## t-ZrO2:La (P42/nmc) with 6.25% La on the cation sublattice and 1.56% charge-compensating V_O on the O sublattice, coherent with the (001) plane of the polar phase at -3% biaxial strain, in its own most stable orientation, one SQS supercell (Zr30La2O63)
r2SCAN+rVV10 results
remark: not checked against measurements
shortest edge of the pseudocubic cell: 4.934 Å
middle edge of the pseudocubic cell: 5.141 Å
longest edge of the pseudocubic cell: 5.283 Å